| compound | space group | system | functional | volume [Å³ per atom] |
|---|---|---|---|---|
| ordered ZnSn0.5Si0.5O3 | R3, #146 | biaxially strained by +1.6% in the (0001) plane | PET-OMAD-S (machine-learned potential) | 10.4 |